First-principles data

At the PET-MAD-S 1.6 (machine-learned potential) level, B2Al3P4As (space group R3m) shows an elastic tensor component C44 of 57.90 GPa, a VRH Poisson's ratio of 0.225, a Vickers hardness HV from an empirical formula of 9.527 GPa, a longitudinal sound velocity vl (polycrystalline) of 7.861 km/s, an isotropic aggregate VS of 4.682 km/s and an elastic-constant Debye temperature TD of 595.6 K. At the SevenNet-0 (machine-learned potential) level, Li2VNbO6 (space group R3) shows an elastic tensor component C44 of 14.71 GPa, a VRH Poisson's ratio of 0.402, a longitudinal sound velocity vl (polycrystalline) of 5.306 km/s, an isotropic aggregate VS of 2.152 km/s and an elastic-constant Debye temperature TD of 331.1 K. According to SevenNet-l3i5 (machine-learned potential), HfMo2N3 (space group P-3m1) has an elastic tensor component C44 of 93.56 GPa. According to MACE-MPA-0 (machine-learned potential), Na2TaNbO6 (space group R3) has an elastic tensor component C44 of 47.41 GPa, a VRH Poisson's ratio of 0.278, a longitudinal sound velocity vl (polycrystalline) of 5.805 km/s, an isotropic aggregate VS of 3.219 km/s and an elastic-constant Debye temperature TD of 461.1 K. According to PET-OMAD-S (machine-learned potential), PbZnTe2 (space group R-3m) has an elastic tensor component C44 of 21.31 GPa, a VRH Poisson's ratio of 0.339, a longitudinal sound velocity vl (polycrystalline) of 3.031 km/s, an isotropic aggregate VS of 1.496 km/s and an elastic-constant Debye temperature TD of 165.6 K. At the SevenNet-l3i5 (machine-learned potential) level, Ni7Au (space group P4/mmm) shows an elastic tensor component C44 of 98.68 GPa. At the MACE-MPA-0 (machine-learned potential) level, Cr3Mn3Pt2 (space group P-6m2) shows an elastic tensor component C44 of 60.16 GPa, a VRH Poisson's ratio of 0.206, a longitudinal sound velocity vl (polycrystalline) of 4.145 km/s, an isotropic aggregate VS of 2.521 km/s and an elastic-constant Debye temperature TD of 350.7 K. According to PET-OMat-S (machine-learned potential), NbMoSi (space group P-62m) has an elastic tensor component C44 of 128.6 GPa, a VRH Poisson's ratio of 0.272, a longitudinal sound velocity vl (polycrystalline) of 6.816 km/s, an isotropic aggregate VS of 3.815 km/s and an elastic-constant Debye temperature TD of 506.1 K. At the MACE-MPA-0 (machine-learned potential) level, Ba2ZrSnO6 (space group P4/mmm) shows an elastic tensor component C44 of 77.29 GPa, a VRH Poisson's ratio of 0.255, a longitudinal sound velocity vl (polycrystalline) of 6.251 km/s, an isotropic aggregate VS of 3.583 km/s and an elastic-constant Debye temperature TD of 480.0 K. According to Stillinger-Weber (force field), ordered HgSe0.25Te0.75 (space group P3m1) has an elastic tensor component C44 of 13.72 GPa, a VRH Poisson's ratio of 0.346, a longitudinal sound velocity vl (polycrystalline) of 2.820 km/s, an isotropic aggregate VS of 1.369 km/s and an elastic-constant Debye temperature TD of 143.8 K. According to GFN1-xTB (tight binding), WTiS2Se2 (space group P-6m2) has an elastic tensor component C44 of 5.53 GPa and a VRH Poisson's ratio of 0.333. According to MACE-MPA-0 (machine-learned potential), Pb3HfTi2O9 (space group P4mm) has an elastic tensor component C44 of 6.05 GPa and a VRH Poisson's ratio of 0.356. According to SevenNet-0 (machine-learned potential), FePtNi2 (space group R-3m) has an elastic tensor component C44 of 53.24 GPa, a VRH Poisson's ratio of 0.372, a longitudinal sound velocity vl (polycrystalline) of 5.134 km/s, an isotropic aggregate VS of 2.320 km/s and an elastic-constant Debye temperature TD of 336.1 K. According to SevenNet-0 (machine-learned potential), BaNi4PbSi2 (space group P-6m2) has an elastic tensor component C44 of 15.64 GPa, a VRH Poisson's ratio of 0.346, a longitudinal sound velocity vl (polycrystalline) of 3.690 km/s, an isotropic aggregate VS of 1.791 km/s and an elastic-constant Debye temperature TD of 228.2 K. According to SevenNet-l3i5 (machine-learned potential), ZrTaN2 (space group P-6) has an elastic tensor component C44 of 107.5 GPa, a VRH Poisson's ratio of 0.329, a longitudinal sound velocity vl (polycrystalline) of 6.379 km/s, an isotropic aggregate VS of 3.218 km/s and an elastic-constant Debye temperature TD of 464.6 K. At the MACE-MPA-0 (machine-learned potential) level, Ba2FeNbO6 (BFN) (space group P4/mmm) (remark: not the ground state) shows an elastic tensor component C44 of 82.07 GPa, a VRH Poisson's ratio of 0.264, a longitudinal sound velocity vl (polycrystalline) of 6.258 km/s, an isotropic aggregate VS of 3.546 km/s and an elastic-constant Debye temperature TD of 487.3 K.